Mg₂N₆Ta₂Ti (C2/m), mobile electrons
functional: r²SCAN with spin–orbit coupling
remark: The undoped crystal's own electrons and holes change the coefficient by 10 μV/K or more up to 10¹⁸ per cm³ at 900 K, and the second set's often at heavier doping and lower temperature too. Those values hang on the gap, and on giving electrons and holes the same relaxation time. r2SCAN usually makes a gap too narrow. HSE06 gives these bands a gap of 1.65 eV
peak τ-scaled power factor σS²/τ at 300 K under the constraint abs(S) ≥ 100 μV K⁻¹: 10 ×10¹⁰ W/(m K² s)

Li₆O₇Si₂ (P4̄2₁m)
functional: r²SCAN
cv at 298 K: 1.19 J g⁻¹ K⁻¹